Computed values

With PBE, we obtain for trigonal TaNbVN3 (space group P3m1, no. 156) a V/N of 10.2 Å3/atom.
Calculations on orthorhombic Re2PtGa (space group Pmmm, no. 47) with MACE-MPA-0 (machine-learned potential) yield a largest normal-mode wavenumber at the simulation cell's Brillouin-zone center of 189.4 cm-1.
Calculations on orthorhombic AgAuS (space group Pnma, no. 62) with PET-OMAD-S (machine-learned potential) yield a formation enthalpy of 0.07 eV per atom.
Calculations on tetragonal ordered PbS0.5Se0.5 (space group P4/mmm, no. 123) with MACE-MPA-0 (machine-learned potential) yield an energy difference ΔE with respect to the R-3m ordered configuration of 5.459 meV atom⁻¹.